According to rev-vdW-DF2, an atomically thin sheet of rhombohedral boron nitride (thickness 1 layer) has a cleavage energy of 0.36 J/m2.

According to PBE+rVV10L, the neutral N vacancy in MoN (molybdenum mononitride) (P63/mmc) (periodic cell with 32 atoms) has a density of states within about 0.4 eV of the Fermi level of 0.409 states/eV per atom.